| Formula | Symmetry | Case | Method | Remark | Result | measured |
|---|---|---|---|---|---|---|
| monoclinic Au6Sn2Bi | C2/c | (001) face, slab thickness = 7.0 Å | DFT (r2SCAN) | - | average nearest-neighbor distance 2.782 Å; z_max − z_min of the slab's atomic positions 6.083 Å; minimum interatomic distance 2.721 Å | - |
| Bi3SbGa2Te9 | Cm | - | DFT (r2SCAN) | doubtful: it includes the strain energy of another functional's geometry | ΔEf -0.21 eV atom⁻¹ | - |
| Al2S3 | C2/m | (100) surface, 7.4 Å film | GW (G0W0 from r2SCAN) | - | computed minimum direct band gap 3.858 eV | bulk Al2S3 (α, P61): band gap 4.1 eV (300 K) |
| monoclinic Ba2CN2I2 | C2/m | - | DFT-PBEsol | - | directionally averaged hole effective mass (harmonic mean) 1.141 m0; G_Hill 9.07 GPa; Young's modulus (Voigt–Reuss–Hill average) 24.75 GPa; polycrystalline Poisson's ratio ν (Hill average) 0.364; polycrystalline longitudinal sound velocity 3.006 km/s | - |
| orthorhombic silver tricyanomethanide (AgC4N3) | Ima2 | - | r2SCAN+D3(BJ) | - | computed minimum direct band gap 3.747 eV | - |
| hexagonal Ti3Ir2Zn3 | P-62m | - | DFT-PBEsol | - | elastic stiffness constant C33 260.5 GPa; elastic stiffness constant C44 71.98 GPa; polycrystalline Poisson's ratio ν (Hill average) 0.324; polycrystalline longitudinal sound velocity 4.906 km/s; transverse acoustic velocity vT in polycrystalline form 2.506 km/s; θD from elastic constants 336.4 K | - |
| orthorhombic Ca6Pt5Au | Immm | neutral Ca vacancy (VCa) (next to 2 Au, 6 Ca and 6 Pt), 24-atom supercell | DFT (r2SCAN) | - | mean density of states in a window of roughly ±0.4 eV centred on EF 0.283 states/eV per atom | - |
| orthorhombic InCdBr3 | Pnma | (010) face, slab thickness = 8.1 Å | hybrid DFT (HSE06) | - | CBM depth below vacuum 2.62 eV | - |